Simulation summary

compound  system  method  remark  C_Q (e²qQ/h) of ¹⁷O [MHz]
a-InGaZnO<sub>4</sub> cooled at a rate of 270 × 10¹² K/s  O atom (bonded to 1 In and 3 Zn; 3.28 Å from the defect) at an O vacancy holding one H (charge +1; as H on metal; the missing O was bonded to 1 In, 1 Ga and 2 Zn; nearest metals Zn at 1.6 Å, In at 2.2 Å, Zn at 2.6 Å, Ga at 3.1 Å and In at 3.4 Å)  HSE06 on r²SCAN geometries  such values missed their lab check; a learned potential made the glass; includes a lasting rearrangement of the glass  2.09